rutile TiO₂ (P4₂/mnm) (-3% (100) biaxial strain) was studied in PET-MAD-S 1.6 (machine-learned potential), where its ΔE vs. the undeformed cell equals 18.84 meV/atom and its mean in-plane stress (negative in compression) equals -9.944 GPa. Within PBEsol, Sn₄Cu₃Au (P2/m) (uniaxially strained by +3% along [100], zero transverse strain) is found to have a ΔE vs. the undeformed cell of 7.965 meV/atom and a longitudinal stress in uniaxial tension (+) or compression (−) of 4.492 GPa. Within rev-vdW-DF2, TiF₂Cl₂ (Cmmm) (+1% (010) biaxial strain) is found to have a ΔE vs. the undeformed cell of 1.757 meV/atom and a mean in-plane stress (negative in compression) of 1.526 GPa. Li₂HOCl (Pnma) (under biaxial strain of +2.4% in the (001) plane, other dimensions fixed) was studied in PET-OMAD-S (machine-learned potential), where its ΔE vs. the undeformed cell equals 2.835 meV/atom and its mean in-plane stress (negative in compression) equals 1.252 GPa. SnPdAg₂ (Pm) (+2% (001) biaxial strain) was studied in SevenNet-l3i5 (machine-learned potential), where its ΔE vs. the undeformed cell equals 4.526 meV/atom and its mean in-plane stress (negative in compression) equals 1.965 GPa. SnGe₂SiO₈ (P2/m) (+1% (001) biaxial strain) was studied in MACE-MPA-0 (machine-learned potential), where its ΔE vs. the undeformed cell equals 2.142 meV/atom and its mean in-plane stress (negative in compression) equals 3.421 GPa. Within LDA, SnPbSTe (C2/m) (uniaxially strained by +1% along [010], zero transverse strain) is found to have a ΔE vs. the undeformed cell of 0.815 meV/atom and a longitudinal stress in uniaxial tension (+) or compression (−) of 0.949 GPa. Zn₅S₃Se₂ (R3m) (under biaxial strain of +3% in the (101̄0) plane, other dimensions fixed) was studied in Stillinger-Weber (force field), where its ΔE vs. the undeformed cell equals 19.95 meV/atom and its mean in-plane stress (negative in compression) equals 4.801 GPa.